Calculated properties

## Cs$_2$SrCdSb$_2$ (No. 115)
DFT-HSE06 results
computed smallest direct gap: 1.243 eV
hole mass (harmonic mean over directions): 0.648 m_e